Simulation summary

At the PBEsol level, cubic NiZnZr₆ [No. 200] shows a formation energy from the elements of -0.11 eV atom⁻¹. According to PBEsol, tetragonal AsAu₈Sb₃ [No. 99] has a formation energy from the elements of 0.05 eV atom⁻¹.